Simulation summary

[r2SCAN+D3(BJ)] LiSO3F (C2/m, No. 12), (001)-plane biaxial strain: -0.75%: calculated direct band gap = 6.928 eV
[DSH] ScFeB2O6 (R-3, No. 148) (remark: not the ground state): magnetic moment = 0.50 μB per atom
[PET-OMAD-S (machine-learned potential)] ZrW3B4 (zirconium tungsten boride) (Pmm2, No. 25): Voigt–Reuss–Hill shear modulus = 164.2 GPa, polycrystalline Young's modulus (Hill) = 409.1 GPa, ν (Hill average) = 0.245, longitudinal sound velocity vl (polycrystalline) = 6.094 km s⁻¹, transverse wave speed cT in a polycrystalline solid = 3.539 km s⁻¹, Debye temperature from elastic constants = 528.0 K
[PBEsol+SOC] Fe-Mn-Al compound Fe2Mn2Al (R-3m, No. 166): density of states N(E) averaged over approximately EF ± 0.2 eV = 1.057 states/eV per atom, max. atomic spin moment ms = 2.889 μ_B, highest atom-resolved orbital moment mL in absolute value = 0.044 μ_B
[PET-MAD-S 1.6+D3(BJ) (machine-learned potential)] Ba2LaNbO6 (barium lanthanum niobium oxide) (C2/m, No. 12), uniaxially strained by +1% along [010]: strain energy = 0.669 meV per atom, σ (uniaxial, tension positive) = 1.344 GPa
[DFT-LDA] Ta-Al compound Ta2Al (P-62m, No. 189): calculated electronic band gap = 0.00 eV [experiment: Ta2Al (P42/mnm): band gap = 0 eV (metallic, no gap)]
[r²SCAN] KNaMg2As2 (potassium sodium magnesium arsenide) (P4mm, No. 99): minimum optical phonon frequency ω_min at the Γ point (imaginary modes negative) = 84.37 cm⁻¹, average electronic part of the relative permittivity = 6.357, direction-averaged n(0) = 2.521
[PET-MAD-S 1.6 (machine-learned potential)] SrAg2PbS4 (strontium silver lead sulfide) (I-42m, No. 121), uniaxially strained by -0.75% along [100]: mean atomic volume = 23.7 Å³/atom
[r2SCAN+rVV10] Y-Zr-Ir-Al compound YZrIr2Al (I-4m2, No. 119): E_f = -0.89 eV/atom
[GGA-PBEsol] TaMoVCrC2 (P4mm, No. 99), uniaxially strained by -1% along [110]: density of states N(E) averaged over approximately EF ± 0.2 eV = 0.529 states/eV per atom, strain energy = 2.234 meV per atom, σ (uniaxial, tension positive) = -6.218 GPa
[GGA-PBEsol] Tl2PdHgCl6 (C2/m): bulk modulus B = 14 GPa
[r²SCAN] anti-CdI2-type Ti2O (P-3m1), +4.5% shear strain between [11-20] and [1-100]: average nearest-neighbor distance = 2.104 Å, minimum first-shell distance around O = 2.104 Å, largest O–ligand distance in the first coordination shell = 2.180 Å
[HSE] AlIrZn2 (I-4m2): calculated electronic band gap = 0.00 eV
[PET-MAD-S 1.6 (machine-learned potential)] Zn2SnGeP4 (I-4, No. 82): E_f = -0.28 eV/atom
[AM05] La3AlC (Pm-3m): calculated electronic band gap = 0.00 eV
[r²SCAN] Nb-Mo compound NbMo (Cmmm, No. 65): mean atomic volume = 16.7 Å³/atom
[PET-OMat-S (machine-learned potential)] HgIn4Bi4Se (R3m): E_f = -0.02 eV/atom
[HSE] ZrAl3-type Pd3In, +2% [001] uniaxial strain, lateral dimensions fixed: calculated electronic band gap = 0.00 eV
[PET-OMat-S (machine-learned potential)] Ga7N3Sb4 (R3): mean atomic volume = 20.2 Å³/atom
[GW (G0W0 from r2SCAN)] BaScSiF (P4/nmm, No. 129), (100)-plane biaxial strain: +0.75%: calculated electronic band gap = 1.69 eV
[GGA-PBEsol] KIn2TaSe4 (potassium indium tantalum selenide) (I-42m, No. 121): Debye temperature from elastic constants = 123.6 K
[PET-OMAD-S (machine-learned potential)] Zr-Cu-In compound ZrCu2In (Fm-3m, No. 225), external pressure of 4 GPa (remark: without LO-TO splitting): maximum zone-center phonon frequency (no LO-TO splitting) = 204 cm⁻¹
[GGA-PBEsol] Ga3BAsSb2P (Pm, No. 6): E_f = -0.02 eV/atom
[GGA-PBEsol] Sn4HgPbS2Te4 (Cm, No. 8) (remark: without LO-TO splitting): maximum zone-center phonon frequency (no LO-TO splitting) = 219 cm⁻¹